Calculated properties

Li2PO2N in Cmc21
functional: r2SCAN
high-frequency relative permittivity: 2.85
lowest zone-centre optical mode frequency: 203 cm⁻¹
maximum zone-center phonon frequency with LO-TO splitting: 1189 cm⁻¹

Hf(CN2)2 (hafnium carbodiimide) in C2/m
functional: r2SCAN
high-frequency relative permittivity: 4.52
lowest zone-centre optical mode frequency: 145 cm⁻¹
maximum zone-center phonon frequency with LO-TO splitting: 2289 cm⁻¹

LiSbO3 (lithium metaantimonate) in R3c
functional: r2SCAN
high-frequency relative permittivity: 3.92
lowest zone-centre optical mode frequency: 213 cm⁻¹
maximum zone-center phonon frequency with LO-TO splitting: 826 cm⁻¹
average frequency of the IR-active modes: 266 cm⁻¹

Sr2NdTaO6 in P21/c
functional: r2SCAN
high-frequency relative permittivity: 4.11
lowest optical phonon frequency: 77 cm⁻¹
maximum zone-center phonon frequency with LO-TO splitting: 780 cm⁻¹
refractive index for light polarised along the slowest principal axis: 2.03
largest principal Born effective charge of Ta: 6.93 e